DFT results

formula & symmetry & case & functional & calculated direct gap E_g,dir [eV] & reciprocal of the direction-averaged inverse hole effective mass [m₀] \\
\hline
Mg2NiO4 & Cmmm & on the lattice of Mg2PdO4 & HSE & 2.833 & 2.056 \\